DFT results

B5H9 (I4mm) was studied in r²SCAN, where its shear modulus equals 2 GPa and its Young's modulus equals 5 GPa.

Within GGA-PBEsol, Nb4AlC2 (P6_3/mmc, hexagonal) is found to have a shear modulus of 110 GPa and a Young's modulus of 280 GPa.